Computed values

r2SCAN meta-GGA run on La2Ni4AuSn3 (P-4m2) finished: imaginary dielectric function ε_2 (interband only) at 3 eV = 9.3, imaginary dielectric function ε_2 (interband only) at 5 eV = 8.4